Calculated properties

With r2SCAN+rVV10, we obtain for PaHTeS in #160 a mean Bader atomic volume of protactinium of 18.7 Å3, a mean Bader atomic volume of hydrogen of 6.0 Å3, a mean Bader atomic volume of tellurium of 36.5 Å3 and a mean Bader atomic volume of sulfur of 28.0 Å3.